crystal  symmetry  case  method  thickness for an optical density of 3 at 193 nm [nm]  film's refractive index n at 193 nm  film's extinction coefficient k at 193 nm
Nb2VBi  P42/mmc  gap: HSE06  r2SCAN, with independent particles  46  1.83  2.33